PBEsol predicts that the band of the O-H stretch of weakly hydrogen-bonded OH bonded to Hf and Si (one mode per cell) at the reacting site after the step Ga-O-H* + HfCl4 → Ga-O-HfCl3* + HCl (earlier: GaMe3 binds at O-H and loses Me as CH4, then H2O replaces the grafted group's Me with OH, releasing CH4 (twice)) on α-cristobalite SiO₂(101) surface with 4.9 single silanol groups per nm² (in-plane cell area of 1.6 nm²) (remark: not checked against measurements; another conformer than in r2SCAN+rVV10; the product may have lower forms; rough, from few k-points) has an infrared intensity (per cell, summed over both in-plane directions) of 330 km/mol.